Calculated properties

wurtzite AlN, boron-nitrogen pair (B_Al–N_i), charge +2, Cs symmetry, local vibrational mode: the 2nd highest of 5 / r2SCAN / harmonic vibrational frequency 1134 cm^-1 / harmonic wavenumber ν̃ after ¹¹B → ¹⁰B isotope substitution of the defect boron atom 1170 cm^-1
HfF4 in its bulk form (space group C2/c), etch reaction HfF4(s) + 4 CF3COOH(g) → Hf(CF3COO)4(g) + 4 HF(g) / r²SCAN+rVV10 / total reaction energy per atom removed 3.35 eV
α-Al2O3, lanthanum-oxygen pair (La_Al–O_i), charge +2, spin 1, about C1 symmetry, nucleus: La with 11 O at 2.11 to 3.06 Å, part of the defect, 4.18 Å from the atom with the most spin / r²SCAN on HSE06 geometries / Voronoi atomic spin population ρ 0.026 electrons
4H-SiC (space group P6_3mc), magnesium-magnesium pair (Mg_Si–Mg_Si), 4H polytype, charge 0, spin 2, on the hexagonal site of Si and the quasi-cubic site of Si, about C1 symmetry, nucleus: C with 3 Si at 1.84 to 1.85 Å and 1 Mg at 2.11 Å, 3.25 Å from the atom with the most spin / DD-PBE0 on HSE06 geometries (remark: a state with opposed spins is lower; the ground state is unsure) / isotropic HFCC for ¹³C 7.95 MHz / ¹³C anisotropic hyperfine parameter b (A∥ = a + 2b) 5.79 MHz / Voronoi atomic spin population ρ 0.262 electrons
cubic AlSc (space group Pm-3m), scandium-site nickel, chemical potentials bounded by the elemental phases or spontaneous vacancy formation, competing compounds not considered / PBEsol on r²SCAN geometries (remark: not checked against measurements; may not be converged with the cell's size) / dissolution energy of Ni from bulk Ni (Sc-rich) 0.36 eV / dissolution energy of Ni from bulk Ni (Al-rich) -0.57 eV
gas-phase protolysis Cu(iPr-amd) + (CH3)3CNH2 → Cu((CH3)3CNH) + HiPr-amd, HiPr-amd: N,N'-diisopropylacetamidine, iPr-amd: N,N'-diisopropylacetamidinate / transition-state theory with Eckart tunneling on PW6B95-D3(BJ)//ωB97X-D3(BJ) (remark: the same calculation in ωB97M-V missed its lab check on rates; in ωB97M-V at 300 °C it's limited by the products' separation, so only an upper bound; overstated, as the saddle lies below the reactants; the pair may be trapped as a complex) / base-10 logarithm of the limiting high-pressure rate constant k∞ in cm³ molecule⁻¹ s⁻¹ at 100 °C -17.9 / base-10 logarithm of the limiting high-pressure rate constant k∞ in cm³ molecule⁻¹ s⁻¹ at 200 °C -15.9 / base-10 logarithm of the limiting high-pressure rate constant k∞ in cm³ molecule⁻¹ s⁻¹ at 300 °C -14.6 / base-10 logarithm of the limiting high-pressure rate constant k∞ in cm³ molecule⁻¹ s⁻¹ at 400 °C -13.7
SiO2 on 4H-SiC(1-100), O atom (bonded to 1 C at 1.26 Å and 1 Si at 1.74 Å with an angle of 134°; bonded to the added C; 1.2 Å into the amorphous SiO2 from the interface) at interstitial C (charge 0; 1.1 Å into the amorphous SiO2 from the interface) in a stack / r²SCAN ΔSCF on HSE06 geometries (remark: atoms' shifts narrowly missed their lab check; one small model of the interface) / O 1s CLS vs. the same atom with the defect absent 1.68 eV
Bi 2-mer on clean Ge(100) reconstructed p(2×2) with buckled dimers, minimum-energy configuration found, non-reacted with the surface / rev-vdW-DF2 (remark: the same calculation in r2SCAN+rVV10 missed its lab check; may include a change of the surface itself) / binding energy per atom relative to isolated adatoms (positive = bound) 0.55 eV / ΔE for detaching one adatom to infinite separation on the surface 1.11 eV
an antiparallel bilayer of CdI2-type ZnCl2 on GaS in AbbA BaC stacking, sites lettered from the bottom, anions in capitals, strained to a common lattice / rev-vdW-DF2 (remark: not checked against measurements) / van der Waals gap (distance between facing atomic planes) 3.132 Å / Δφ (electrostatic potential in vacuum, above minus below) 70.5 mV / wavenumber of the rigid-layer shear mode 16.0 cm^-1 / wavenumber of the rigid-layer breathing mode 33.8 cm^-1
monoclinic ZrO2 (space group P21/c), Si on Zr's site next to Si on Zr's site, charge 0, atom: O with 2 Si at 1.67 to 1.87 Å and 1 Zr at 2.31 Å, 1.7 Å from the defect / HSE06 ΔSCF on r²SCAN geometries (remark: such values missed their lab check) / oxygen 1s core-electron binding energy minus its value at the same site in the defect-free lattice 1.16 eV / O 1s BE shift referenced to the mean over O sites in the pristine host 0.91 eV
otherwise hydrogen-covered silicon (110) face, band of the Si-H stretch of SiH bonded to three Si (2 modes per cell) beside the reacting site before the step Si2H6(g) → SiH3* + SiH3* (at two bonded surface atoms (bare Ge and bare Ge)), 1.3 nm² per periodic cell / PBEsol / bond length averaged over the stretching bonds 1.510 Å
beta-Si3N4 (space group P63/m), Ge on Si's site next to P on Si's site, charge 0, spin 1/2, about C1 symmetry, nucleus: N with 2 Si at 1.70 to 1.71 Å and 1 Ge at 1.86 Å, 1.86 Å from the atom with the most spin / DD-PBE0 on HSE06 geometries (remark: this charge is never the stable one) / a_iso(¹⁴N) 15.4 MHz / dipolar hyperfine coupling T of ¹⁴N (A∥ = A_iso + 2T) 1.39 MHz / ¹⁴N nuclear quadrupole coupling constant -2.49 MHz / Voronoi atomic spin population ρ 0.030 electrons
cubic AlIr (space group Pm-3m), vacancy-mediated migration of zirconium, occupying the Al lattice site, associated with a missing Al atom / r2SCAN / QTAIM charge of Zr in the ground-state configuration 1.79 e / local magnetic moment on Zr in the most stable configuration 0 Bohr magnetons / defect relaxation volume in the ground state 2.5 Å³ / closest Zr-Ir contact in the lowest-energy structure 2.65 Å / closest Zr-Al contact in the lowest-energy structure 3.01 Å
N replacing O near the interface of an amorphous HfO2 layer on amorphous InGa3Zn2O8, site with 2 Ga and 1 In neighbors in amorphous InGa3Zn2O8, 2.3 Å away from interface 1 / HSE06 (remark: one site in one model; its depth differs with its charge; this method missed its lab check) / isotropic N-14 hyperfine coupling constant of the atom with the largest spin density, charge state +4 42.9 MHz
gaseous InMe(NCO), name: (isocyanato)(methyl)indium / binary-encounter-Bethe (BEB) theory on G0W0 levels//ωB97X-D3(BJ) (remark: not checked against measurements) / electron ionization (EI) cross-section peak energy 81 eV
amorphous GeO2, one NH3 molecule, at one cell's bottleneck, in a ring of 9 Ge and 9 O atoms, centred 2.01 Å from the nearest atom of the undisturbed glass, closest contact H to O 2.07 Å / r²SCAN+rVV10 (remark: not checked against measurements; a learned potential made the glass; a lower path may be missing) / permeation energy barrier ΔE_perm (top of the easiest pathway through the glass, with the free gas as zero) 0.09 eV / activation energy for diffusion, from the most stable site to the top of the easiest path through the glass 2.00 eV / zero-point energy correction to the permeation barrier 0.12 eV